With r2SCAN+rVV10, we obtain for Rb₃ClF₂ [Immm] an atomic volume of 27.1 Å^3/atom.
With DFT (r2SCAN), we obtain for LaMgCuGa [F-43m] an atomic volume of 21.4 Å^3/atom.
Calculations on CaIn₈Bi₆ [R3̄] with r2SCAN+rVV10 yield an atomic volume of 32.1 Å^3/atom.
Calculations on Y4GaTe3 [P2/c] with r2SCAN+rVV10 yield an atomic volume of 28.5 Å^3/atom.
With DFT (r2SCAN), we obtain for Ti₄WRh₃ [P4/mmm] an atomic volume of 15.0 Å^3/atom.
With DFT (r2SCAN), we obtain for Zr2BBi [P63/mmc] an atomic volume of 19.9 Å^3/atom.
With DFT (r2SCAN), we obtain for BaCaRu₂Si₂ [P4mm] an atomic volume of 23.4 Å^3/atom.
Calculations on Y2Ir3Al9 [Cmcm] with DFT (r2SCAN) yield an atomic volume of 16.6 Å^3/atom.